Simulation summary

Ca2Zn2In [P4/mbm], substitutional Mg on the In site, 1 in every 6 substituted by PBEsol -> substitution energy E_sub 0.6 eV